DFT results

Compound & Case & Functional & Remark & Segregation energy from a substitutional site in bulk CoSi2 (negative if bound) [eV] \\
\hline
Cl substituting for Co at the Σ11 (113)[1-10] symmetric tilt grain boundary in fluorite CoSi2 & substituting for Co 3.5 Å from the boundary plane, one solute atom per 0.94 nm² & r2SCAN meta-GGA & not checked against measurements & 0.98 \\